Computed values

At the ωB97X-D3(BJ) level, gaseous SiF3Br (name: bromotrifluorosilane) shows a zero-point energy of 0.293 eV, a lowest harmonic wavenumber ν̃_min of 193 cm⁻¹ and a harmonic wavenumber of the highest-frequency mode of 1004 cm⁻¹.

At the ωB97X-D3(BJ) level, gaseous AsMe2Ph⁺ (doublet, cation of: dimethyl(phenyl)arsine) shows a zero-point energy of 4.535 eV.

At the ωB97X-D3(BJ) level, gaseous ZnMe(Me-amd)⁺ (doublet, cation of: (N,N'-dimethylacetamidinato)(methyl)zinc) shows a zero-point energy of 4.514 eV.

According to ωB97X-D3(BJ), gaseous MoBr⁻ (septet, anion of: molybdenum monobromide) has a zero-point energy of 0.011 eV and an ω_harm of 179 cm⁻¹.

According to ωB97X-D3(BJ), gaseous InMeI2⁺ (doublet, cation of: diiodo(methyl)indium) has a zero-point energy of 1.018 eV and a harmonic wavenumber of the highest-frequency mode of 3208 cm⁻¹.

At the ωB97X-D3(BJ) level, gaseous Ge2H6⁻ (doublet, anion of: digermane) (remark: the ion is at best metastable) shows a zero-point energy of 1.117 eV, a lowest harmonic wavenumber ν̃_min of 134 cm⁻¹ and a harmonic wavenumber of the highest-frequency mode of 1992 cm⁻¹.

According to ωB97X-D3(BJ), gaseous Si(vinyl)F3 (name: trifluoro(vinyl)silane) has a zero-point energy of 1.433 eV.

According to ωB97X-D3(BJ), gaseous WCl3(OH) (name: trichloro(hydroxo)tungsten) has a zero-point energy of 0.452 eV, a lowest harmonic wavenumber ν̃_min of 60 cm⁻¹ and a harmonic wavenumber of the highest-frequency mode of 3840 cm⁻¹.

According to ωB97X-D3(BJ), gaseous TiCl2(NMe2)2⁺ (doublet, cation of: dichlorobis(dimethylamido)titanium) has a zero-point energy of 4.521 eV.

According to ωB97X-D3(BJ), gaseous ZnMe(iPr) (name: isopropyl(methyl)zinc) has a zero-point energy of 3.497 eV.

At the ωB97X-D3(BJ) level, gaseous FeI (name: iron monoiodide) (remark: a ground state's spin is unsure) shows a zero-point energy of 0.016 eV and an ω_harm of 258 cm⁻¹.

At the ωB97X-D3(BJ) level, gaseous Zn(SH) (name: (sulfanyl)zinc) shows a zero-point energy of 0.228 eV.

According to ωB97X-D3(BJ), gaseous IrCp(N2) (name: (cyclopentadienyl)(dinitrogen)iridium) has a zero-point energy of 2.520 eV.

At the ωB97X-D3(BJ) level, gaseous V(NEtMe)⁻ (quartet, anion of: (ethylmethylamido)vanadium) shows a zero-point energy of 2.964 eV.

At the ωB97X-D3(BJ) level, gaseous RhH2Cl (name: chlorodihydridorhodium) (remark: a species has a lower, rearranged form) shows a zero-point energy of 0.434 eV.

According to ωB97X-D3(BJ), gaseous BMe2(OSiH3)⁺ (doublet, cation of: dimethyl(siloxy)borane) has a zero-point energy of 2.850 eV.